First-principles data

transition-state theory on optB88-vdW//r2SCAN+rVV10 gives the reaction O-H* + HfCl4 → O-HfCl3* + HCl at a full inhibitor layer of benzotriazole (bound by benzotriazole + OH* → C6H4N3* + H2O; 2.1 per nm²) on a-SiO2 slab with 4.1 surface OH per nm² (1.45 nm² supercell, gas pressure 10 Pa) (remark: not checked against measurements; one patch of a glass that a learned potential made; the slab has a lower form; with estimated vibrations) an Arrhenius activation energy E_a with the adsorbed state as initial state, T = 250 °C of 0.83 eV, a log10 of the surface reaction rate constant relative to the adsorbed state, k in s⁻¹, T = 250 °C of 5.1 and a log10 of the reactive sticking probability at 250 °C of -1.0.
transition-state theory on optB88-vdW//r2SCAN+rVV10 predicts that the reaction N-H* + Hf(NMe2)4 → N-Hf(NMe2)3* + HNMe2 (Hf(NMe2)4 = tetrakis(dimethylamido)hafnium) on a-Si3N4 with 4.3 NH2/nm² and 4.3 NH/nm² (1.16 nm² supercell, gas pressure 10 Pa) (remark: r2SCAN+rVV10 missed its lab check on sticking probabilities; crowded by its periodic images; its edge-sharing tetrahedra may be unusually reactive; one patch of a glass that a learned potential made; the adsorbed molecule has a nearly broken bond; the slab has a lower form) has an Arrhenius activation energy E_a with the adsorbed state as initial state, T = 250 °C of 0.25 eV and a log10 of the surface reaction rate constant relative to the adsorbed state, k in s⁻¹, T = 250 °C of 10.6.